Fr2MoAgBr6 (Fm-3m), Rb substituting for Fr, 1 in 8
functional: HSE06 hybrid DFT
remark: doubtful: it includes the strain energy of another functional's geometry
substitution energy: 0.06 eV

RbSb₂Se₄ (P1̄), As dopant on a Se site (As_Se) (site 3 of 4), substituted fraction x = 1/24
functional: r2SCAN meta-GGA
substitution energy: 1.72 eV